Formula	Symmetry	Case	Theory	Remark	Average surface stress (fxx + fyy)/2 (positive in tension) [N/m]
(10-14)-oriented rhombohedral Hf₂CN surface	No. 166	Hf₂CN-terminated, with Hf₂CN beneath	DFT (r2SCAN)	-	3.4
(10-14)-oriented hexagonal WCoP₂ surface	No. 194	P-terminated, with P and W₂Co₂ beneath	DFT (r2SCAN)	-	4.3
EuCuIn4	Cmcm	(112) surface, ending in In over Cu	DFT (r2SCAN)	-	1.2
(111)-oriented B2 FeCo surface	No. 221	terminated by a half layer of Fe, with Co beneath	DFT (r2SCAN)	-	1.9
(110)-oriented monoclinic RbCrI₃ surface	No. 15	RbI-terminated, with Rb beneath	r2SCAN+U+rVV10	-	0.0
(01-12)-oriented trigonal Sr₉Sn₃O₂ surface	No. 164	terminated by a half layer of Sr, with Sr₃Sn₃O₂ beneath	DFT (r2SCAN)	-	0.8
(0001)-oriented rhombohedral InGaO₂ surface	No. 166	terminated by a half layer of In, with O beneath	DFT (r2SCAN)	-	1.1
CdS	P63mc	(11-20) surface, ending in CdS over CdS	r2SCAN+rVV10	-	0.2
(010)-oriented orthorhombic CsTmCdTe₃ surface	No. 63	terminated by a half layer of Cs, with 2 Te beneath	r2SCAN+rVV10	4f levels left out	0.0
(111)-oriented antiperovskite Ni₃InN surface	-	terminated by a half layer of N, with Ni₃In beneath	DFT (r2SCAN)	-	2.5
(001)-oriented orthorhombic Y₂Pt surface	No. 62	Y-terminated, with Pt beneath	DFT (r2SCAN)	-	1.0
(001)-oriented orthorhombic CoNi₂ surface	No. 71	Ni-terminated, with Co beneath	DFT (r2SCAN)	-	2.0
(001)-oriented orthorhombic ZrSnS₃ surface	No. 62	S-terminated, with Sn beneath	r2SCAN+rVV10	-	0.1
BaPtSb	P-6m2	(0001) surface, ending in half a plane of Ba over PtSb	r2SCAN+rVV10	-	0.2
(001)-oriented tetragonal CdP₂ surface	-	Cd-terminated, with P beneath	DFT (r2SCAN)	-	-0.1
(110)-oriented cubic Cu₇Ag surface	No. 225	terminated by a half layer of Cu, with Cu₃Ag beneath	DFT (r2SCAN)	-	1.8
(101)-oriented monoclinic MnPdSb₄ surface	No. 10	Sb-terminated, with Sb and MnPd beneath	DFT (r2SCAN)	-	0.5
(10-11)-oriented rhombohedral ScSnO₂ surface	No. 166	terminated by a half layer of Sn, with O beneath	DFT (r2SCAN)	-	1.0
(100)-oriented cubic Nb₆SbTe surface	No. 200	terminated by a half layer of Nb₂Te, with Nb beneath	DFT (r2SCAN)	-	1.2
(10-10)-oriented rhombohedral BaSeF₆ surface	No. 166	F-terminated, with 2 F and BaSe beneath	DFT (r2SCAN)	-	-0.6
(100)-oriented beta1-NiZn surface	No. 123	terminated by a half layer of Ni, with Zn beneath	DFT (r2SCAN)	-	1.7
(100)-oriented monoclinic CsSO₃F surface	No. 14	F-terminated, with O beneath	DFT (r2SCAN)	-	0.1
(013)-oriented orthorhombic DySI surface	No. 59	I-terminated, with S and Dy beneath	r2SCAN+rVV10	4f levels left out	0.0
(001)-oriented monoclinic RbNaLi₆Si₂O₈ surface	No. 12	Rb-terminated, with 2 O beneath	DFT (r2SCAN)	-	0.2
(001)-oriented orthorhombic ThP₇ surface	No. 19	terminated by a half layer of P, with 2 P beneath	DFT (r2SCAN)	-	1.1
(110)-oriented orthorhombic Ag₂SnTeSe₂ surface	No. 36	terminated by a half layer of Se, with Ag beneath	r2SCAN+rVV10	-	0.0
(001)-oriented monoclinic Na₂CO₃ surface	No. 12	terminated by a half layer of Na, with O beneath	DFT (r2SCAN)	-	0.4
(10-11)-oriented hexagonal BaAgP surface	No. 194	terminated by a half layer of Ba, with Ag beneath	r2SCAN+rVV10	-	0.2
(201)-oriented tetragonal Ce₂Pd₂Cd surface	No. 127	terminated by a half layer of Cd, with Ce beneath	DFT (r2SCAN)	-	0.7
AuCrS2	R-3m	(01-12) surface, ending in S over AuCr	DFT (r2SCAN)	-	0.3
Sr3ScSb3	P21/c	(001) surface, ending in Sr over Sb	r2SCAN+rVV10	-	0.0
(110)-oriented orthorhombic Y₂RuIrGa surface	No. 44	terminated by a half layer of Ga, with Y beneath	DFT (r2SCAN)	-	2.6